Calculated properties

Calculations on the Ru/o-HfO$_{2}$/Ru stack in short circuit ((111)-oriented Pca2_1 film, (0001)-oriented metal) (6 cation planes thick, hcp Ru strained to fit the film, abrupt single-domain model, polarization counted from cubic fluorite, with 1/2 O removed and 1/2 N added for each outermost cation at its top interface, polarized toward the top interface) with r2SCAN+rVV10 (remark: the same calculation in HSE06 missed its lab check) yield a Φ$_{n}$ (P pointing away from the interface) of 2.04 eV, an n-type SBH (polarization into the interface) of 1.91 eV, a hole barrier height for polarization directed away from the interface of 2.90 eV and a hole injection barrier at the electrode to which the polarization points of 3.02 eV.
Calculations on the Mo(110)/wz-Al$_{0.67}$Sc$_{0.33}$N(0001)/Mo(110) heterostructure under short-circuit conditions (8 cation planes thick, ordered alloy with zigzag chains of the rarer cation, bcc Mo strained to fit the film, abrupt single-domain model, with 1/3 N removed for each outermost cation at its top interface, polarized away from the top interface) with PBEsol on r2SCAN+rVV10 geometries (remark: the same calculation in HSE06 missed its lab check) yield a Φ$_{n}$ (P pointing away from the interface) of 0.62 eV, an n-type SBH (polarization into the interface) of 1.20 eV, a hole barrier height for polarization directed away from the interface of 2.23 eV and a hole injection barrier at the electrode to which the polarization points of 1.65 eV.
Calculations on the W/o-ZrO$_{2}$/W stack in short circuit ((001)-oriented Pca2_1 film, (110)-oriented metal) (8 cation monolayers, bcc W strained onto the film, atomically abrupt single-domain film, P referred to the centrosymmetric cubic fluorite structure, at the upper interface 1/2 O removed and 1/2 N added per outermost cation, P pointing to the upper interface) with LDA on r2SCAN+rVV10 geometries (remark: the same calculation in HSE06 missed its lab check) yield a Φ$_{n}$ (P pointing away from the interface) of 1.24 eV, an n-type SBH (polarization into the interface) of 1.07 eV, a hole barrier height for polarization directed away from the interface of 2.57 eV and a hole injection barrier at the electrode to which the polarization points of 2.75 eV.
With PBEsol on r2SCAN+rVV10 geometries, we obtain for the Mo/o-ZrO$_{2}$/Mo stack in short circuit ((001)-oriented Pca2_1 film, (110)-oriented metal) (8 cation planes thick, bcc Mo strained to fit the film, abrupt single-domain model, polarization counted from cubic fluorite, with 1/2 O removed and 1/2 F added for each outermost cation at its top interface, polarized away from the top interface) (remark: the same calculation in HSE06 missed its lab check) a Φ$_{n}$ (P pointing away from the interface) of 1.17 eV, an n-type SBH (polarization into the interface) of 1.20 eV, a hole barrier height for polarization directed away from the interface of 2.68 eV and a hole injection barrier at the electrode to which the polarization points of 2.65 eV.
With HSE06 band edges on the r2SCAN+rVV10 line-up, we obtain for the Ni(001)/wz-AlN(0001)/Ni(001) heterostructure under short-circuit conditions (film thickness 8 cation planes, face-centered cubic nickel strained in-plane to match the film, atomically sharp interfaces, single-domain state) (remark: this method missed its lab check; the electrode is strained by up to 5.8%) a Φ$_{n}$ (P pointing away from the interface) of 3.07 eV, an n-type SBH (polarization into the interface) of 3.18 eV, a hole barrier height for polarization directed away from the interface of 2.60 eV and a hole injection barrier at the electrode to which the polarization points of 2.49 eV.
With LDA on r2SCAN+rVV10 geometries, we obtain for a shorted capacitor of polar (Pca21) Hf0.5Zr0.5O2 (001) between W(110) electrodes (8 cation planes thick, ordered alloy, bcc W strained to fit the film, abrupt single-domain model, polarization counted from cubic fluorite, with Zr in place of all the outermost cations at its top interface, polarized toward the top interface) (remark: the same calculation in HSE06 missed its lab check) a Φ$_{n}$ (P pointing away from the interface) of 1.26 eV, an n-type SBH (polarization into the interface) of 1.75 eV, a hole barrier height for polarization directed away from the interface of 2.74 eV and a hole injection barrier at the electrode to which the polarization points of 2.25 eV.
Calculations on a shorted capacitor of polar (Pca21) ZrO2 (001) between Ti-ended TiN(111) electrodes (8 cation planes thick, rock-salt TiN strained to fit the film, abrupt single-domain model, polarization counted from cubic fluorite) with TASK on r2SCAN+rVV10 geometries (remark: the same calculation in HSE06 missed its lab check; a band edge is near the Fermi level in r2SCAN+rVV10, so carriers may spill into the film; electrons in the film probably pin an interface's barrier) yield an n-type SBH (polarization into the interface) of 0.19 eV.
With r2SCAN+rVV10, we obtain for a shorted capacitor of monoclinic (P21/c) ZrO2 (001) between O-ended RuO2(100) electrodes (8 cation planes thick, clamped to the polar phase's lattice, twofold axis a along the polar phase's long axis, rutile RuO2 strained to fit the film, abrupt single-domain model) (remark: the same calculation in HSE06 missed its lab check; an electrode reconstructed) a two-interface average electron barrier Φ$_{e}$ of 2.56 eV and an average p-type Schottky barrier height of the two interfaces of 1.62 eV.
Calculations on (0001)-oriented wurtzite-type Zn$_{0.67}$Mg$_{0.33}$O between Ru(0001) electrodes at zero bias (t = 8 cation layers, cation-ordered alloy (minority species in zigzag chains), Ru (hcp) lattice-matched to the film by straining the metal, abrupt monodomain model) with RPBE on r2SCAN+rVV10 geometries (remark: the same calculation in HSE06 missed its lab check; a band edge is near the Fermi level in r2SCAN+rVV10, so carriers may spill into the film) yield a Φ$_{n}$ (P pointing away from the interface) of -0.36 eV, an n-type SBH (polarization into the interface) of 0.64 eV, a hole barrier height for polarization directed away from the interface of 2.17 eV and a hole injection barrier at the electrode to which the polarization points of 1.18 eV.
Calculations on a shorted Pt(111)/w-Al$_{0.67}$Sc$_{0.33}$N(0001)/W(110) stack, listed bottom/film/top (8 cation planes thick, ordered alloy with zigzag chains of the rarer cation, fcc Pt and bcc W strained to fit the film, abrupt single-domain model, polarized away from the top interface) with RPBE on r2SCAN+rVV10 geometries (remark: the same calculation in HSE06 missed its lab check; an electrode reconstructed) yield a Φ$_{n}$ (P pointing away from the interface) of 0.88 eV, an n-type SBH (polarization into the interface) of 2.00 eV, a hole barrier height for polarization directed away from the interface of 2.18 eV and a hole injection barrier at the electrode to which the polarization points of 1.06 eV.
Calculations on (0001)-oriented wurtzite-type AlN between Ru(0001) electrodes at zero bias (8 cation planes thick, hcp Ru strained to fit the film, abrupt single-domain model, with 2/3 N added for each outermost cation at its top interface, polarized toward the top interface) with LDA on r2SCAN+rVV10 geometries (remark: the same calculation in HSE06 missed its lab check) yield a Φ$_{n}$ (P pointing away from the interface) of 2.69 eV, an n-type SBH (polarization into the interface) of 2.63 eV, a hole barrier height for polarization directed away from the interface of 1.64 eV and a hole injection barrier at the electrode to which the polarization points of 1.69 eV.
With HSE06 band edges on the r2SCAN+rVV10 line-up, we obtain for a shorted capacitor of polar (Pca21) Hf0.5Zr0.5O2 (001) between Ti-ended TiN(111) electrodes (8 cation planes thick, ordered alloy, rock-salt TiN strained to fit the film, abrupt single-domain model, polarization counted from cubic fluorite, with Nb in place of all the outermost cations and 1/2 O added for each outermost cation at its top interface, polarized away from the top interface) (remark: this method missed its lab check; the film became distorted at an interface) a Φ$_{n}$ (P pointing away from the interface) of 2.05 eV, an n-type SBH (polarization into the interface) of 0.78 eV, a hole barrier height for polarization directed away from the interface of 3.68 eV and a hole injection barrier at the electrode to which the polarization points of 4.96 eV.
Calculations on an MFM capacitor at 0 V (ferroelectric: tetragonal P4mm BaTiO$_{3}$ (001), both electrodes: Al (001)) (16 cation planes thick, ending in TiO2 below and BaO above, fcc Al strained to fit the film, started as one domain, polarized away from the top interface) with HSE06 band edges on the r2SCAN+rVV10 line-up (remark: this method missed its lab check; an electrode reconstructed; carriers spilled into the film in r2SCAN+rVV10, so barriers and fields reflect a pinned band edge, not the interface) yield a Φ$_{n}$ (P pointing away from the interface) of -0.02 eV, an n-type SBH (polarization into the interface) of 0.27 eV, a hole barrier height for polarization directed away from the interface of 3.34 eV and a hole injection barrier at the electrode to which the polarization points of 3.05 eV.
With TASK on r2SCAN+rVV10 geometries, we obtain for an MFM capacitor at 0 V (ferroelectric: tetragonal P4mm PbZr$_{0.5}$Ti$_{0.5}$O$_{3}$ (001), both electrodes: Ir (001)) (16 cation planes thick, ending in (Zr,Ti)O2 below and PbO above, ordered alloy, fcc Ir strained to fit the film, abrupt single-domain model, polarized toward the top interface) (remark: the same calculation in HSE06 missed its lab check) a Φ$_{n}$ (P pointing away from the interface) of 1.50 eV, an n-type SBH (polarization into the interface) of 1.68 eV, a hole barrier height for polarization directed away from the interface of 1.90 eV and a hole injection barrier at the electrode to which the polarization points of 1.72 eV.
Calculations on a shorted capacitor of tetragonal (P4mm) BaTiO3 (001) between Rh(001) electrodes (17 cation planes thick, ending in BaO, fcc Rh strained to fit the film, abrupt single-domain model) with PBEsol in Quantum ESPRESSO on r2SCAN+rVV10 geometries (remark: the same calculation in HSE06 missed its lab check; a band edge may be pinned at the Fermi level) yield a Φ$_{n}$ (P pointing away from the interface) of 0.23 eV, an n-type SBH (polarization into the interface) of 0.61 eV, a hole barrier height for polarization directed away from the interface of 1.60 eV and a hole injection barrier at the electrode to which the polarization points of 1.22 eV.
Calculations on an MFM capacitor at 0 V (ferroelectric: tetragonal P4mm PbZr$_{0.5}$Ti$_{0.5}$O$_{3}$ (001), both electrodes: Ni (001)) (cation-plane thickness 17, (Zr,Ti)O$_{2}$ terminations, ordered Zr-Ti alloy, fcc nickel electrodes strained to the film, idealized abrupt single-domain model) with HSE06 band edges on the r2SCAN+rVV10 line-up (remark: this method missed its lab check; carriers spilled into the film in r2SCAN+rVV10, so barriers and fields reflect a pinned band edge, not the interface) yield a Φ$_{n}$ (P pointing away from the interface) of 1.75 eV, an n-type SBH (polarization into the interface) of 0.05 eV, a hole barrier height for polarization directed away from the interface of 1.81 eV and a hole injection barrier at the electrode to which the polarization points of 3.50 eV.